Calculated properties

## ZnSc2CSn (P4/mmm, no. 123)
DFT (PBEsol) results
remark: without LO-TO splitting
top optical phonon: 648 cm-1

## TaPd2In (P4/mmm), on the lattice of ZrPd2In
r2SCAN meta-GGA results
density of states within about 0.2 eV of the Fermi level: 0.668 states/eV per atom
mean Fermi velocity: 3.507 10⁵ m/s
shear modulus (Hill average): 17.18 GPa
Young's modulus (Hill average): 48.90 GPa
elastic constant C11: 129.9 GPa
elastic constant C12: 127.5 GPa

## Ge7C3 (Cm, no. 8)
PET-OMAD-S (machine-learned potential) results
shear modulus (Hill average): 53.78 GPa
Young's modulus (Hill average): 137.7 GPa
Poisson's ratio (Hill average): 0.280
longitudinal speed of sound in a polycrystal: 5.539 km/s
transverse speed of sound in a polycrystal: 3.062 km/s
elastic Debye temperature: 405.1 K

## Lu2Hf2O7 (C2/m)
MACE-MPA-0 (machine-learned potential) results
lowest optical phonon at the zone centre (negative if imaginary): 67.39 cm⁻¹

## Ti2GaC MAX phase (P63/mmc), +3% biaxial strain in the (11-20) plane
LAK results
density of states within about 0.2 eV of the Fermi level: 0.319 states/eV per atom

## SrTaH7 (P21/m, no. 11), at 9 gigapascals
LMBJ results
remark: doubtful
hole mass (harmonic mean over directions): 1.060 m_e

## BiCo2F9 (P321, no. 150)
HSE06 hybrid DFT results
largest spin moment on one atom: 3.321 μB

## Cu2CdSiS4 (Pmn21, no. 31), at 7.5 gigapascals
vdW-DF-C09 results
calculated smallest direct gap: 1.551 eV
lab value: Cu2CdSiS4 (orthorhombic, Pmn21) at ambient pressure: band gap = 2.45 eV

## Sr3Hf2Se7 (I4/mmm, no. 139)
DFT (PBEsol) results
volume: 27.8 Å³/atom

## Ni5Au (P4/mmm, no. 123)
HSE06 hybrid DFT results
remark: doubtful: the run may have ended in a false, metastable or unconverged electronic or spin state
elastic constant C44: 34.40 GPa
largest spin moment on one atom: 1.117 μB

## CoCu2Al4 (R-3m, no. 166)
EAM (force field) results
remark: doubtful: it relaxed to a cell whose proportions differ from the given one's by over 8%; without LO-TO splitting
top optical phonon: 292 cm-1

## Sc4NO3 (Pm-3m, no. 221)
DFT (PBEsol) results
bulk modulus: 201 GPa

## ordered Mg0.5Hg0.5S0.25Se0.75 (R3m, no. 160), uniaxial strain ∥ [1-100]: +1.5%, transverse dimensions constant
HSE06 hybrid DFT results
mean distance to the nearest neighbour: 2.577 Å
shortest distance from Se to its first shell of neighbours: 2.588 Å
longest distance from Se to its first shell of neighbours: 2.682 Å

## FeCoMn (Pnma), +1% uniaxial strain along [010]
HSE12s results
density of states within about 0.4 eV of the Fermi level: 0.600 states/eV per atom
energy relative to the unstrained cell: 0.807 meV/atom
uniaxial stress, positive in tension: 2.666 GPa

## La3TiAl2O9 (P-3m1), +3% biaxial strain in the (11-20) plane
r2SCAN meta-GGA results
strain normal to the (11-20) plane: -2.377 %

## ordered Cd0.2Hg0.4Zn0.4Se (R3m, no. 160), R3m chemical order, 12% hetero-pairs
GAM results
remark: doubtful: it includes the strain energy of another functional's geometry
energy of formation: -0.28 eV/atom

## CdPd2Ag (Fm-3m, no. 225)
HSE06 hybrid DFT results
volume: 16.7 Å³/atom

## ordered MoIn0.5Ga0.5O4 (Imm2, no. 44)
PBEsol+DMFT results
largest lasting moment of a d shell in the paramagnet: 1.381 μB
largest instantaneous moment of a d shell: 1.966 μB

## MnFe5PtNi (Amm2)
MACE-MPA-0 (machine-learned potential) results
shear modulus (Hill average): 51.22 GPa
Young's modulus (Hill average): 139.7 GPa
Poisson's ratio (Hill average): 0.364
longitudinal speed of sound in a polycrystal: 4.964 km/s
transverse speed of sound in a polycrystal: 2.298 km/s
elastic Debye temperature: 331.3 K

## Sc4Ir3Pd (Cmmm, no. 65)
PET-OMat-S (machine-learned potential) results
lowest optical phonon at the zone centre (negative if imaginary): 90.51 cm⁻¹

## β-beryllium monoxide, biaxially strained by +1% in the (001) plane, cell otherwise fixed
Tersoff (force field) results
lowest optical phonon at the zone centre (negative if imaginary): 218.5 cm⁻¹

## C5Ge4Si7 (Pm, no. 6)
GFN1-xTB (tight binding) results
volume: 15.5 Å³/atom

## C5H4Br2OS2 (C2/c, no. 15), at 1 gigapascals
HLE16 results
calculated smallest direct gap: 2.766 eV

## Nb5S2 (I4/mmm, no. 139)
vdW-DF-C09 results
density of states within about 0.2 eV of the Fermi level: 0.683 states/eV per atom

## Pb6SiSe8 (F-43m, no. 216)
WC results
remark: doubtful: it includes the strain energy of another functional's geometry
energy of formation: -0.32 eV/atom

## Y2PdAu3Ga4 (P-4m2)
DFT (PBEsol) results
remark: without LO-TO splitting
top optical phonon: 243 cm-1

## In2SnF4 (I4/mmm, no. 139)
DFT-LDA results
elastic constant C13: 27.79 GPa
elastic constant C33: 48.79 GPa
elastic constant C44: 21.40 GPa
Poisson's ratio (Hill average): 0.307
longitudinal speed of sound in a polycrystal: 3.292 km/s
transverse speed of sound in a polycrystal: 1.737 km/s

## Co3Ga (Pm-3m), -1% biaxial strain in the (001) plane
DFT (PBEsol) results
density of states within about 0.2 eV of the Fermi level: 1.599 states/eV per atom
mean Fermi velocity: 1.491 10⁵ m/s
spin polarisation near the Fermi level: -82.79 %
largest spin moment on one atom: 1.364 μB
magnetocrystalline anisotropy (positive for an easy axis): 0.002 meV/atom
magnetocrystalline anisotropy per volume (positive for an easy axis): 0.035 MJ/m³

## Nb3W2Mo3 (Immm, no. 71)
r2SCAN meta-GGA results
longest distance from Nb to its first shell of neighbours: 3.205 Å

## CaMn2Sn2 (I4/mmm, no. 139)
r2SCAN meta-GGA results
remark: not the ground state
density of states within about 0.2 eV of the Fermi level: 0.631 states/eV per atom
spin polarisation near the Fermi level: -32.19 %
largest spin moment on one atom: 3.689 μB

## SrLa2TiO6 (R-3, no. 148)
DFT (PBEsol) results
remark: doubtful
mean electron mass: 1.82 m_e

## AgAlGeO4 (I-4, no. 82), (001) in-plane biaxial strain of -2.4%
CHGNet 0.3.0 (machine-learned potential) results
energy relative to the unstrained cell: 3.052 meV/atom
mean in-plane stress, positive in tension: -1.405 GPa